Relaxed structures from a DFT study of SiMe3(NHSiMe3) adsorbed on fluorinated rutile TiO2(110), with 5.2 terminal F and 5.2 bridging F per nm²

They can include metastable forms and reference structures, such as a clean host or a free molecule. Learned potentials proposed many of the starting structures, and made any amorphous part.

A slab (C6F12H31NO72Si2Ti36), relaxed in r2SCAN+rVV10 with the first 54 atoms held:
160
Lattice="10.9719 0 0 3.3121 10.4601 0 0 0 35" pbc="T T F"
H 0.694 0.504 5
H 3.074 2.247 5
H 5.455 3.991 5
H 7.835 5.734 5
H 10.216 7.477 5
H 12.597 9.221 5
H 6.2 1.511 5.433
O 2.484 1.582 5.391
O 4.865 3.325 5.391
H 8.581 3.255 5.433
H 10.962 4.998 5.433
O 7.245 5.068 5.391
H 2.371 6.741 5.433
O 9.626 6.812 5.391
H 4.751 8.485 5.433
O 12.007 8.555 5.391
H 7.132 10.228 5.433
O 3.415 10.299 5.391
O 6.676 0.872 6.001
O 9.057 2.615 6.001
O 11.438 4.358 6.001
O 2.846 6.102 6.001
O 5.227 7.845 6.001
O 7.608 9.588 6.001
Ti 0 0 7.27
Ti 5.486 0 7.27
O 9.032 0.152 7.27
O 4.321 1.591 7.27
Ti 2.381 1.743 7.27
Ti 7.867 1.743 7.27
O 11.413 1.895 7.27
O 6.701 3.335 7.27
Ti 4.761 3.487 7.27
Ti 10.247 3.487 7.27
O 2.821 3.639 7.27
O 9.082 5.078 7.27
Ti 1.656 5.23 7.27
Ti 7.142 5.23 7.27
O 5.202 5.382 7.27
O 11.463 6.821 7.27
Ti 4.037 6.973 7.27
Ti 9.523 6.973 7.27
O 7.583 7.125 7.27
O 2.871 8.565 7.27
Ti 6.417 8.717 7.27
Ti 11.903 8.717 7.27
O 9.963 8.869 7.27
O 5.252 10.308 7.27
O 6.676 0.872 8.538
O 9.057 2.615 8.538
O 11.438 4.358 8.538
O 2.846 6.102 8.538
O 5.227 7.845 8.538
O 7.608 9.588 8.538
O 2.402 1.736 9.287
O 4.784 3.48 9.287
O 7.165 5.223 9.286
O 9.544 6.966 9.285
O 11.924 8.709 9.287
O 3.334 10.454 9.287
O 8.618 0.723 10.533
Ti 6.679 0.857 10.489
O 4.759 1 10.543
O 10.999 2.467 10.536
Ti 9.059 2.599 10.487
O 7.14 2.743 10.542
O 2.409 4.211 10.533
Ti 11.442 4.344 10.487
O 9.521 4.487 10.544
O 4.789 5.954 10.536
Ti 2.85 6.086 10.49
O 11.902 6.23 10.542
O 7.17 7.697 10.536
Ti 5.23 7.83 10.489
O 3.309 7.973 10.543
O 9.55 9.441 10.535
Ti 7.611 9.573 10.489
O 5.691 9.717 10.544
Ti 1.16 0.829 10.569
Ti 3.538 2.57 10.58
Ti 5.916 4.311 10.573
Ti 8.301 6.058 10.565
Ti 10.688 7.807 10.565
Ti 13.066 9.547 10.582
O 2.398 1.736 11.829
O 4.779 3.477 11.83
O 7.16 5.221 11.827
O 9.542 6.964 11.826
O 11.919 8.707 11.829
O 3.328 10.449 11.827
O 6.69 0.863 12.523
O 9.067 2.6 12.517
O 11.461 4.352 12.519
O 2.859 6.089 12.524
O 5.238 7.837 12.521
O 7.622 9.583 12.522
Ti 7.929 1.663 13.709
Ti 10.309 3.414 13.689
Ti 1.723 5.151 13.719
Ti 4.096 6.902 13.706
Ti 6.481 8.638 13.708
Ti 8.858 10.386 13.71
O 9.029 0.169 13.776
O 4.356 1.556 13.816
O 11.409 1.909 13.771
O 6.739 3.302 13.822
O 2.82 3.656 13.783
O 9.118 5.039 13.793
O 5.202 5.398 13.778
O 11.498 6.786 13.822
O 7.578 7.145 13.758
O 2.904 8.527 13.813
O 9.959 8.884 13.774
O 5.287 10.273 13.811
Ti 2.433 1.678 13.904
Ti 4.815 3.425 13.91
Ti 7.192 5.168 13.88
Ti 9.578 6.908 13.868
Ti 11.955 8.656 13.903
Ti 3.368 10.399 13.902
F 6.698 0.852 15.024
F 9.088 2.6 15.014
F 11.449 4.33 15.017
F 2.875 6.084 15.024
F 5.249 7.83 15.021
F 7.628 9.568 15.024
F 7.154 5.297 15.65
F 9.475 6.991 15.639
F 10.955 0.029 15.659
F 2.357 1.782 15.661
F 4.745 3.525 15.665
F 11.876 8.766 15.662
H 7.383 3.074 16.715
H 11.68 6.419 16.669
H 10.604 2.437 17.137
H 8.646 5.417 17.495
H 12.332 5.054 17.597
C 11.946 6.073 17.667
C 7.343 2.86 17.782
H 9.422 8.181 17.787
H 7.186 1.785 17.904
H 12.743 6.721 18.042
C 10.369 2.352 18.199
H 6.463 3.372 18.177
N 9.207 5.066 18.266
H 10.18 1.296 18.413
Si 8.888 3.399 18.674
H 11.258 2.652 18.76
Si 10.453 6.166 18.795
C 9.775 7.905 18.782
H 10.557 8.615 19.064
H 8.947 8.015 19.485
C 8.597 3.199 20.514
C 10.998 5.694 20.518
H 11.436 4.694 20.556
H 8.244 2.181 20.704
H 7.83 3.89 20.867
H 11.767 6.395 20.851
H 9.497 3.353 21.109
H 10.177 5.733 21.235

A slab (C6F12H31NO72Si2Ti36), relaxed in r2SCAN+rVV10 with the first 54 atoms held:
160
Lattice="10.9719 0 0 3.3121 10.4601 0 0 0 35" pbc="T T F"
H 0.694 0.504 5
H 3.074 2.247 5
H 5.455 3.991 5
H 7.835 5.734 5
H 10.216 7.477 5
H 12.597 9.221 5
H 6.2 1.511 5.433
O 2.484 1.582 5.391
O 4.865 3.325 5.391
H 8.581 3.255 5.433
H 10.962 4.998 5.433
O 7.245 5.068 5.391
H 2.371 6.741 5.433
O 9.626 6.812 5.391
H 4.751 8.485 5.433
O 12.007 8.555 5.391
H 7.132 10.228 5.433
O 3.415 10.299 5.391
O 6.676 0.872 6.001
O 9.057 2.615 6.001
O 11.438 4.358 6.001
O 2.846 6.102 6.001
O 5.227 7.845 6.001
O 7.608 9.588 6.001
Ti 0 0 7.27
Ti 5.486 0 7.27
O 9.032 0.152 7.27
O 4.321 1.591 7.27
Ti 2.381 1.743 7.27
Ti 7.867 1.743 7.27
O 11.413 1.895 7.27
O 6.701 3.335 7.27
Ti 4.761 3.487 7.27
Ti 10.247 3.487 7.27
O 2.821 3.639 7.27
O 9.082 5.078 7.27
Ti 1.656 5.23 7.27
Ti 7.142 5.23 7.27
O 5.202 5.382 7.27
O 11.463 6.821 7.27
Ti 4.037 6.973 7.27
Ti 9.523 6.973 7.27
O 7.583 7.125 7.27
O 2.871 8.565 7.27
Ti 6.417 8.717 7.27
Ti 11.903 8.717 7.27
O 9.963 8.869 7.27
O 5.252 10.308 7.27
O 6.676 0.872 8.538
O 9.057 2.615 8.538
O 11.438 4.358 8.538
O 2.846 6.102 8.538
O 5.227 7.845 8.538
O 7.608 9.588 8.538
O 2.404 1.735 9.285
O 4.782 3.478 9.287
O 7.165 5.222 9.286
O 9.546 6.965 9.286
O 11.927 8.709 9.287
O 3.335 10.453 9.286
O 8.62 0.723 10.534
Ti 6.68 0.855 10.488
O 4.76 0.999 10.545
O 11 2.466 10.533
Ti 9.06 2.599 10.489
O 7.141 2.742 10.544
O 2.409 4.21 10.534
Ti 11.441 4.341 10.489
O 9.521 4.486 10.544
O 4.789 5.953 10.533
Ti 2.849 6.087 10.488
O 11.901 6.229 10.545
O 7.17 7.696 10.533
Ti 5.231 7.828 10.489
O 3.311 7.973 10.544
O 9.551 9.44 10.534
Ti 7.611 9.572 10.489
O 5.692 9.716 10.544
Ti 1.156 0.825 10.57
Ti 3.545 2.574 10.562
Ti 5.925 4.316 10.58
Ti 8.303 6.058 10.572
Ti 10.681 7.8 10.576
Ti 13.06 9.542 10.576
O 2.398 1.735 11.828
O 4.779 3.477 11.827
O 7.158 5.22 11.827
O 9.539 6.965 11.828
O 11.921 8.708 11.829
O 3.331 10.452 11.83
O 6.695 0.857 12.52
O 9.075 2.602 12.521
O 11.452 4.344 12.521
O 2.863 6.091 12.519
O 5.245 7.831 12.52
O 7.626 9.572 12.522
Ti 7.929 1.667 13.707
Ti 10.309 3.412 13.709
Ti 1.722 5.15 13.704
Ti 4.099 6.896 13.707
Ti 6.483 8.635 13.708
Ti 8.864 10.38 13.707
O 9.033 0.167 13.783
O 4.359 1.552 13.805
O 11.409 1.909 13.781
O 6.736 3.295 13.807
O 2.822 3.655 13.768
O 9.119 5.039 13.808
O 5.201 5.395 13.779
O 11.5 6.784 13.807
O 7.581 7.138 13.78
O 2.91 8.528 13.81
O 9.965 8.883 13.78
O 5.29 10.269 13.811
Ti 2.437 1.673 13.868
Ti 4.815 3.422 13.896
Ti 7.195 5.164 13.905
Ti 9.581 6.906 13.901
Ti 11.959 8.65 13.904
Ti 3.363 10.397 13.9
F 6.7 0.854 15.02
F 9.071 2.6 15.02
F 11.462 4.344 15.02
F 2.866 6.083 15.021
F 5.247 7.818 15.017
F 7.633 9.57 15.021
F 2.375 1.791 15.64
F 10.97 0.03 15.665
F 4.739 3.511 15.657
F 7.134 5.253 15.661
F 9.511 7.002 15.659
F 11.898 8.743 15.662
H 5.575 9.569 16.826
H 4.745 1.202 16.911
H 10.689 2.402 17.003
H 6.76 8.495 17.599
H 11.206 3.867 17.849
C 5.979 9.237 17.784
H 8.966 10.455 17.826
C 4.94 0.818 17.915
H 2.472 2.232 17.861
C 10.705 2.904 17.973
H 9.672 3.102 18.266
H 5.168 8.753 18.332
H 13.938 10.15 18.369
H 5.415 1.621 18.483
N 2.23 1.587 18.605
Si 3.349 0.258 18.709
Si 0.612 1.815 19.204
C 10.716 0.166 19.348
H 9.709 0.312 19.747
H 3.576 9.937 20.018
C 6.905 10.267 20.507
H 7.575 9.409 20.598
H 1.161 3.596 20.844
C 11.64 2.624 20.893
H 5.96 9.997 20.985
H 4.027 0.639 21.066
H 10.63 2.771 21.284
H 1.218 2.003 21.604

A slab (C6F12H31NO72Si2Ti36), relaxed in r2SCAN+rVV10 with the first 54 atoms held:
160
Lattice="10.9719 0 0 3.3121 10.4601 0 0 0 35" pbc="T T F"
H 0.694 0.504 5
H 3.074 2.247 5
H 5.455 3.991 5
H 7.835 5.734 5
H 10.216 7.477 5
H 12.597 9.221 5
H 6.2 1.511 5.433
O 2.484 1.582 5.391
O 4.865 3.325 5.391
H 8.581 3.255 5.433
H 10.962 4.998 5.433
O 7.245 5.068 5.391
H 2.371 6.741 5.433
O 9.626 6.812 5.391
H 4.751 8.485 5.433
O 12.007 8.555 5.391
H 7.132 10.228 5.433
O 3.415 10.299 5.391
O 6.676 0.872 6.001
O 9.057 2.615 6.001
O 11.438 4.358 6.001
O 2.846 6.102 6.001
O 5.227 7.845 6.001
O 7.608 9.588 6.001
Ti 0 0 7.27
Ti 5.486 0 7.27
O 9.032 0.152 7.27
O 4.321 1.591 7.27
Ti 2.381 1.743 7.27
Ti 7.867 1.743 7.27
O 11.413 1.895 7.27
O 6.701 3.335 7.27
Ti 4.761 3.487 7.27
Ti 10.247 3.487 7.27
O 2.821 3.639 7.27
O 9.082 5.078 7.27
Ti 1.656 5.23 7.27
Ti 7.142 5.23 7.27
O 5.202 5.382 7.27
O 11.463 6.821 7.27
Ti 4.037 6.973 7.27
Ti 9.523 6.973 7.27
O 7.583 7.125 7.27
O 2.871 8.565 7.27
Ti 6.417 8.717 7.27
Ti 11.903 8.717 7.27
O 9.963 8.869 7.27
O 5.252 10.308 7.27
O 6.676 0.872 8.538
O 9.057 2.615 8.538
O 11.438 4.358 8.538
O 2.846 6.102 8.538
O 5.227 7.845 8.538
O 7.608 9.588 8.538
O 2.405 1.734 9.285
O 4.783 3.478 9.287
O 7.166 5.221 9.287
O 9.546 6.964 9.287
O 11.927 8.708 9.286
O 3.336 10.452 9.286
O 8.62 0.723 10.531
Ti 6.682 0.855 10.486
O 4.76 0.998 10.546
O 11 2.466 10.532
Ti 9.061 2.599 10.489
O 7.141 2.742 10.544
O 2.41 4.209 10.532
Ti 11.443 4.341 10.488
O 9.522 4.486 10.547
O 4.789 5.952 10.533
Ti 2.85 6.085 10.488
O 11.902 6.228 10.546
O 7.17 7.696 10.531
Ti 5.231 7.828 10.489
O 3.312 7.972 10.546
O 9.551 9.44 10.533
Ti 7.611 9.572 10.486
O 5.691 9.715 10.546
Ti 1.156 0.824 10.572
Ti 3.544 2.572 10.563
Ti 5.925 4.316 10.578
Ti 8.303 6.058 10.573
Ti 10.682 7.8 10.575
Ti 13.061 9.541 10.576
O 2.395 1.739 11.826
O 4.78 3.476 11.829
O 7.155 5.223 11.829
O 9.538 6.965 11.828
O 11.921 8.707 11.828
O 3.329 10.452 11.828
O 6.702 0.857 12.518
O 9.075 2.598 12.522
O 11.461 4.342 12.523
O 2.866 6.085 12.522
O 5.248 7.825 12.523
O 7.625 9.566 12.519
Ti 7.931 1.669 13.71
Ti 10.314 3.406 13.707
Ti 1.717 5.158 13.709
Ti 4.098 6.897 13.711
Ti 6.481 8.634 13.711
Ti 8.863 10.381 13.692
O 9.032 0.164 13.786
O 4.357 1.547 13.79
O 11.411 1.907 13.774
O 6.742 3.295 13.799
O 2.829 3.657 13.793
O 9.12 5.039 13.805
O 5.196 5.387 13.796
O 11.501 6.781 13.805
O 7.582 7.136 13.786
O 2.911 8.526 13.806
O 9.966 8.882 13.779
O 5.292 10.265 13.806
Ti 2.441 1.675 13.871
Ti 4.816 3.423 13.893
Ti 7.2 5.162 13.904
Ti 9.579 6.906 13.902
Ti 11.957 8.655 13.906
Ti 3.367 10.394 13.901
F 6.689 0.859 15.017
F 9.08 2.598 15.024
F 11.453 4.34 15.023
F 2.863 6.098 15.021
F 5.248 7.822 15.023
F 7.639 9.572 15.017
F 2.367 1.77 15.639
F 10.969 0.03 15.661
F 4.785 3.441 15.667
F 7.137 5.245 15.663
F 9.517 6.999 15.66
F 11.897 8.734 15.663
H 2.399 4.112 16.752
H 5.812 9.926 16.754
H 9.086 10.413 17.147
H 4.194 2.17 17.616
H 0.567 1.762 17.71
C 2.518 4.424 17.79
H 6.19 8.517 17.763
C 5.903 9.572 17.78
H 3.487 4.921 17.878
H 1.739 5.156 18.016
H 9.054 9.035 18.238
H 4.914 9.651 18.237
C 8.898 10.115 18.181
N 3.651 1.822 18.401
Si 3.863 0.123 18.719
C 0.724 2.116 18.731
H 6.341 0.141 18.803
Si 2.401 2.933 18.898
H 10.906 2.831 18.975
H 0.615 1.263 19.404
C 6.932 10.279 20.547
C 2.659 3.425 20.686
H 3.63 3.905 20.82
H 7.075 9.219 20.771
H 2.611 0.085 20.87
H 1.885 4.133 20.995
H 4.331 0.391 21.147
H 2.613 2.564 21.355

A slab (C6F12H31NO72Si2Ti36), relaxed in r2SCAN+rVV10 with the first 54 atoms held:
160
Lattice="10.9719 0 0 3.3121 10.4601 0 0 0 35" pbc="T T F"
H 0.694 0.504 5
H 3.074 2.247 5
H 5.455 3.991 5
H 7.835 5.734 5
H 10.216 7.477 5
H 12.597 9.221 5
H 6.2 1.511 5.433
O 2.484 1.582 5.391
O 4.865 3.325 5.391
H 8.581 3.255 5.433
H 10.962 4.998 5.433
O 7.245 5.068 5.391
H 2.371 6.741 5.433
O 9.626 6.812 5.391
H 4.751 8.485 5.433
O 12.007 8.555 5.391
H 7.132 10.228 5.433
O 3.415 10.299 5.391
O 6.676 0.872 6.001
O 9.057 2.615 6.001
O 11.438 4.358 6.001
O 2.846 6.102 6.001
O 5.227 7.845 6.001
O 7.608 9.588 6.001
Ti 0 0 7.27
Ti 5.486 0 7.27
O 9.032 0.152 7.27
O 4.321 1.591 7.27
Ti 2.381 1.743 7.27
Ti 7.867 1.743 7.27
O 11.413 1.895 7.27
O 6.701 3.335 7.27
Ti 4.761 3.487 7.27
Ti 10.247 3.487 7.27
O 2.821 3.639 7.27
O 9.082 5.078 7.27
Ti 1.656 5.23 7.27
Ti 7.142 5.23 7.27
O 5.202 5.382 7.27
O 11.463 6.821 7.27
Ti 4.037 6.973 7.27
Ti 9.523 6.973 7.27
O 7.583 7.125 7.27
O 2.871 8.565 7.27
Ti 6.417 8.717 7.27
Ti 11.903 8.717 7.27
O 9.963 8.869 7.27
O 5.252 10.308 7.27
O 6.676 0.872 8.538
O 9.057 2.615 8.538
O 11.438 4.358 8.538
O 2.846 6.102 8.538
O 5.227 7.845 8.538
O 7.608 9.588 8.538
O 2.402 1.732 9.288
O 4.784 3.476 9.288
O 7.164 5.218 9.287
O 9.543 6.961 9.286
O 11.925 8.705 9.288
O 3.334 10.449 9.288
O 8.623 0.725 10.529
Ti 6.695 0.863 10.487
O 4.764 1.001 10.547
O 11.005 2.469 10.53
Ti 9.076 2.607 10.486
O 7.145 2.745 10.547
O 2.414 4.213 10.53
Ti 11.459 4.351 10.486
O 9.525 4.488 10.546
O 4.795 5.956 10.53
Ti 2.866 6.096 10.488
O 11.907 6.233 10.546
O 7.175 7.699 10.531
Ti 5.247 7.837 10.489
O 3.316 7.976 10.547
O 9.554 9.441 10.531
Ti 7.627 9.581 10.489
O 5.696 9.719 10.547
Ti 1.246 0.89 10.573
Ti 3.622 2.63 10.58
Ti 5.998 4.369 10.566
Ti 8.39 6.12 10.556
Ti 10.776 7.868 10.575
Ti 13.153 9.61 10.576
O 0.016 -0.001 11.829
O 2.397 1.742 11.829
O 4.777 3.485 11.826
O 7.155 5.229 11.826
O 9.538 6.97 11.824
O 11.918 8.717 11.827
O 6.695 0.852 12.52
O 9.079 2.595 12.517
O 11.466 4.345 12.517
O 2.873 6.09 12.521
O 5.25 7.835 12.525
O 7.626 9.575 12.525
Ti 5.459 0.051 13.71
Ti 7.838 1.795 13.7
Ti 10.22 3.546 13.694
O 9.119 5.037 13.748
Ti 12.604 5.286 13.707
Ti 4.011 7.028 13.71
Ti 6.385 8.777 13.716
O 9.031 0.167 13.812
O 4.359 1.555 13.781
O 11.413 1.915 13.812
O 6.736 3.293 13.763
O 2.825 3.656 13.815
O 5.203 5.399 13.81
O 11.51 6.789 13.761
O 7.586 7.141 13.818
O 2.91 8.532 13.783
O 9.962 8.881 13.814
O 5.289 10.274 13.784
Ti 10.951 0.049 13.906
Ti 2.361 1.793 13.908
Ti 4.748 3.525 13.906
Ti 7.121 5.278 13.856
Ti 9.509 7.015 13.871
Ti 11.889 8.758 13.906
F 6.694 0.866 15.021
F 9.067 2.62 15.016
F 11.445 4.366 15.014
F 2.862 6.098 15.024
F 5.243 7.839 15.027
F 7.624 9.585 15.027
F 7.206 5.148 15.632
F 9.607 6.868 15.635
F 2.423 1.701 15.665
F 4.821 3.439 15.663
F 11.943 8.661 15.664
F 3.348 10.428 15.665
H 10.744 2.83 16.919
H 7.713 7.588 16.914
H 7.604 2.325 17.181
H 8.222 4.945 17.35
H 10.69 7.364 17.9
C 10.831 2.976 17.996
H 6.404 7.168 18.023
C 7.417 7.572 17.964
H 8.317 1.106 18.238
C 7.911 2.12 18.209
H 11.561 3.769 18.172
N 8.61 4.945 18.291
H 7.388 8.605 18.32
H 11.225 2.046 18.416
H 7.013 2.151 18.828
Si 9.175 3.375 18.78
C 10.33 7.279 18.926
Si 8.604 6.548 18.974
H 10.33 8.276 19.376
H 11.032 6.658 19.488
C 9.384 3.328 20.633
C 8.031 6.51 20.755
H 9.718 2.331 20.933
H 7.069 6.002 20.852
H 10.139 4.039 20.977
H 7.903 7.538 21.107
H 8.452 3.542 21.158
H 8.743 6.021 21.419

A slab (C6F12H31NO72Si2Ti36), relaxed in r2SCAN+rVV10 with the first 54 atoms held:
160
Lattice="10.9719 0 0 3.3121 10.4601 0 0 0 35" pbc="T T F"
H 0.694 0.504 5
H 3.074 2.247 5
H 5.455 3.991 5
H 7.835 5.734 5
H 10.216 7.477 5
H 12.597 9.221 5
H 6.2 1.511 5.433
O 2.484 1.582 5.391
O 4.865 3.325 5.391
H 8.581 3.255 5.433
H 10.962 4.998 5.433
O 7.245 5.068 5.391
H 2.371 6.741 5.433
O 9.626 6.812 5.391
H 4.751 8.485 5.433
O 12.007 8.555 5.391
H 7.132 10.228 5.433
O 3.415 10.299 5.391
O 6.676 0.872 6.001
O 9.057 2.615 6.001
O 11.438 4.358 6.001
O 2.846 6.102 6.001
O 5.227 7.845 6.001
O 7.608 9.588 6.001
Ti 0 0 7.27
Ti 5.486 0 7.27
O 9.032 0.152 7.27
O 4.321 1.591 7.27
Ti 2.381 1.743 7.27
Ti 7.867 1.743 7.27
O 11.413 1.895 7.27
O 6.701 3.335 7.27
Ti 4.761 3.487 7.27
Ti 10.247 3.487 7.27
O 2.821 3.639 7.27
O 9.082 5.078 7.27
Ti 1.656 5.23 7.27
Ti 7.142 5.23 7.27
O 5.202 5.382 7.27
O 11.463 6.821 7.27
Ti 4.037 6.973 7.27
Ti 9.523 6.973 7.27
O 7.583 7.125 7.27
O 2.871 8.565 7.27
Ti 6.417 8.717 7.27
Ti 11.903 8.717 7.27
O 9.963 8.869 7.27
O 5.252 10.308 7.27
O 6.676 0.872 8.538
O 9.057 2.615 8.538
O 11.438 4.358 8.538
O 2.846 6.102 8.538
O 5.227 7.845 8.538
O 7.608 9.588 8.538
O 2.39 1.726 9.295
O 4.78 3.476 9.299
O 7.172 5.228 9.303
O 9.543 6.964 9.323
O 11.921 8.706 9.315
O 3.334 10.452 9.316
O 8.622 0.722 10.546
Ti 6.684 0.868 10.476
O 4.754 1.01 10.546
O 11.004 2.464 10.546
Ti 3.546 2.575 10.453
Ti 9.072 2.599 10.474
O 7.134 2.751 10.546
O 2.416 4.202 10.534
Ti 6.036 4.398 10.488
Ti 11.445 4.351 10.471
O 4.796 5.947 10.532
Ti 2.866 6.085 10.471
O 7.176 7.695 10.548
Ti 5.239 7.84 10.474
Ti 10.723 7.829 10.545
O 9.553 9.44 10.547
Ti 7.624 9.573 10.476
Ti 1.136 0.81 10.589
O 9.519 4.492 10.559
O 11.903 6.232 10.558
O 3.311 7.977 10.557
Ti 13.072 9.55 10.619
O 5.69 9.723 10.557
Ti 8.38 6.114 10.675
O 2.412 1.748 11.845
O 4.774 3.482 11.823
O 7.146 5.214 11.851
O 9.539 6.968 11.868
O 11.92 8.713 11.857
O 3.325 10.456 11.859
O 6.694 0.862 12.53
O 9.061 2.612 12.531
O 11.454 4.343 12.528
O 2.871 6.091 12.52
O 5.257 7.824 12.528
O 7.626 9.583 12.534
Ti 4.774 3.485 13.596
Ti 7.887 1.722 13.718
Ti 10.255 3.477 13.712
Ti 1.668 5.23 13.686
Ti 4.053 6.985 13.706
Ti 6.442 8.701 13.722
Ti 8.819 10.446 13.716
O 9.032 0.174 13.836
O 4.377 1.586 13.848
Ti 2.399 1.724 13.769
O 11.41 1.914 13.821
O 2.842 3.665 13.842
O 9.11 5.035 13.846
O 11.498 6.778 13.824
O 2.917 8.534 13.825
O 9.956 8.882 13.844
O 5.288 10.272 13.817
O 6.702 3.291 13.865
O 5.189 5.379 13.851
O 7.577 7.134 13.856
Ti 11.915 8.706 13.927
Ti 3.333 10.455 13.948
Ti 7.146 5.21 13.962
Ti 9.538 6.958 13.962
F 2.861 6.099 15.048
F 6.697 0.859 15.068
F 9.071 2.606 15.062
F 11.484 4.334 15.068
F 5.239 7.833 15.059
F 7.615 9.598 15.066
F 0.032 0.015 15.736
F 2.405 1.735 15.657
F 9.562 6.937 15.738
F 11.941 8.691 15.706
F 7.125 5.186 15.751
F 4.682 3.585 15.941
H 2.323 3.091 16.637
H 10.706 2.212 16.92
H 4.361 0.713 17.05
H 2.889 5.456 17.067
H 5.985 1.332 17.338
H 1.955 0.234 17.477
Si 4.423 3.135 17.468
H 12.214 5.032 17.507
N 2.613 3.402 17.59
C 4.944 1.396 17.668
C 2.288 4.864 17.75
C 10.756 2.651 17.919
H 10.45 3.695 17.857
H 5.104 5.379 18.221
H 6.369 4.182 18.426
C 1.882 0.555 18.517
H 10.019 2.12 18.53
C 5.295 4.352 18.534
Si 1.463 2.353 18.631
H 4.901 1.07 18.708
H 2.49 5.165 18.775
H 1.035 0.018 18.956
H 2.78 0.26 19.058
H 5.035 4.247 19.589
C 1.69 2.998 20.366
H 1.31 4.011 20.5
H 2.738 2.98 20.675
H 1.143 2.349 21.055

A slab (C6F12H31NO72Si2Ti36, net moment 0.7 μB), relaxed in r2SCAN+rVV10 with the first 54 atoms held:
160
Lattice="10.9719 0 0 3.3121 10.4601 0 0 0 35" pbc="T T F"
H 0.694 0.504 5
H 3.074 2.247 5
H 5.455 3.991 5
H 7.835 5.734 5
H 10.216 7.477 5
H 12.597 9.221 5
H 6.2 1.511 5.433
O 2.484 1.582 5.391
O 4.865 3.325 5.391
H 8.581 3.255 5.433
H 10.962 4.998 5.433
O 7.245 5.068 5.391
H 2.371 6.741 5.433
O 9.626 6.812 5.391
H 4.751 8.485 5.433
O 12.007 8.555 5.391
H 7.132 10.228 5.433
O 3.415 10.299 5.391
O 6.676 0.872 6.001
O 9.057 2.615 6.001
O 11.438 4.358 6.001
O 2.846 6.102 6.001
O 5.227 7.845 6.001
O 7.608 9.588 6.001
Ti 0 0 7.27
Ti 5.486 0 7.27
O 9.032 0.152 7.27
O 4.321 1.591 7.27
Ti 2.381 1.743 7.27
Ti 7.867 1.743 7.27
O 11.413 1.895 7.27
O 6.701 3.335 7.27
Ti 4.761 3.487 7.27
Ti 10.247 3.487 7.27
O 2.821 3.639 7.27
O 9.082 5.078 7.27
Ti 1.656 5.23 7.27
Ti 7.142 5.23 7.27
O 5.202 5.382 7.27
O 11.463 6.821 7.27
Ti 4.037 6.973 7.27
Ti 9.523 6.973 7.27
O 7.583 7.125 7.27
O 2.871 8.565 7.27
Ti 6.417 8.717 7.27
Ti 11.903 8.717 7.27
O 9.963 8.869 7.27
O 5.252 10.308 7.27
O 6.676 0.872 8.538
O 9.057 2.615 8.538
O 11.438 4.358 8.538
O 2.846 6.102 8.538
O 5.227 7.845 8.538
O 7.608 9.588 8.538
O 2.402 1.735 9.29
O 4.784 3.48 9.289
O 7.165 5.223 9.288
O 9.544 6.965 9.287
O 11.924 8.708 9.289
O 3.334 10.453 9.289
O 8.619 0.722 10.534
Ti 6.68 0.857 10.485
O 4.76 1 10.544
O 11 2.467 10.537
Ti 9.061 2.599 10.483
O 7.14 2.743 10.543
O 2.41 4.21 10.534
Ti 11.443 4.344 10.483
O 9.522 4.486 10.545
O 4.79 5.954 10.536
Ti 2.851 6.086 10.486
O 11.902 6.23 10.543
O 7.17 7.697 10.536
Ti 5.231 7.83 10.486
O 3.31 7.973 10.545
O 9.551 9.44 10.535
Ti 7.612 9.573 10.486
O 5.691 9.716 10.545
Ti 1.162 0.829 10.569
Ti 3.539 2.57 10.581
Ti 5.917 4.311 10.573
Ti 8.302 6.057 10.565
Ti 10.69 7.807 10.564
Ti 13.068 9.548 10.582
O 2.398 1.736 11.831
O 4.78 3.477 11.832
O 7.16 5.221 11.829
O 9.543 6.964 11.828
O 11.92 8.707 11.831
O 3.328 10.448 11.829
O 6.691 0.861 12.524
O 9.068 2.598 12.516
O 11.464 4.351 12.519
O 2.862 6.088 12.525
O 5.24 7.835 12.522
O 7.623 9.582 12.523
Ti 7.929 1.663 13.707
Ti 10.309 3.415 13.685
Ti 1.724 5.152 13.717
Ti 4.096 6.903 13.706
Ti 6.481 8.639 13.707
Ti 8.857 10.386 13.709
O 9.03 0.167 13.778
O 4.357 1.555 13.817
O 11.41 1.908 13.774
O 6.74 3.3 13.822
O 2.822 3.655 13.785
O 9.12 5.038 13.79
O 5.204 5.397 13.782
O 11.5 6.785 13.822
O 7.579 7.143 13.762
O 2.905 8.525 13.813
O 9.96 8.882 13.778
O 5.288 10.273 13.812
Ti 2.433 1.678 13.904
Ti 4.816 3.425 13.909
Ti 7.192 5.168 13.877
Ti 9.579 6.908 13.864
Ti 11.955 8.656 13.901
Ti 3.368 10.4 13.901
F 6.699 0.851 15.025
F 9.088 2.6 15.014
F 11.449 4.329 15.017
F 2.875 6.083 15.025
F 5.25 7.829 15.023
F 7.629 9.568 15.026
F 9.481 6.98 15.64
F 10.956 0.026 15.66
F 2.358 1.781 15.662
F 4.75 3.521 15.667
F 7.165 5.287 15.652
F 11.878 8.763 15.663
H 7.378 3.079 16.706
H 11.684 6.428 16.66
H 10.646 2.447 17.082
H 8.676 5.385 17.458
H 12.346 5.062 17.581
C 11.952 6.078 17.656
H 7.239 1.742 17.849
C 7.37 2.824 17.765
H 9.406 8.16 17.783
H 12.741 6.731 18.038
C 10.414 2.345 18.142
H 6.489 3.3 18.2
N 9.228 5.04 18.24
H 10.234 1.284 18.341
Si 8.921 3.363 18.641
H 11.299 2.646 18.708
Si 10.46 6.157 18.785
C 9.755 7.883 18.779
H 10.525 8.601 19.073
H 8.92 7.975 19.477
C 8.657 3.155 20.483
H 11.46 4.686 20.536
C 11.003 5.677 20.506
H 8.3 2.138 20.667
H 11.758 6.39 20.847
H 7.897 3.846 20.853
H 9.566 3.298 21.067
H 10.179 5.695 21.221
